Simulation summary

Task: estimate the r2SCAN molecular dynamics result for the recoil ejection of HfF from the surface of reconstructed bare monoclinic HfO₂(001) with O then replaced by 2 F at 5.7 per nm² (single-trajectory MD, 12.41 eV recoil of the whole HfF group along the outward surface normal, 3 Hf-O and 3 Hf-F bonds to the surface, Hf 1.69 Å below the highest atom, 1.06 nm² cell, 0 K, departing fragment including ligands taken along by the kicked atoms and excluding any that broke off) (remark: may be off, as the trajectory didn't conserve energy well).
Answer: rise of the departing fragment (at 15.74 fs) 0.54 Å, rise of the departing fragment (at 32.63 fs) 1.07 Å, rise of the departing fragment (at 49.09 fs) 1.53 Å, rise of the departing fragment (at 69.67 fs) 2.01 Å, rise of the departing fragment (at 99.67 fs) 2.53 Å and rise of the departing fragment (at 138.33 fs) 3.02 Å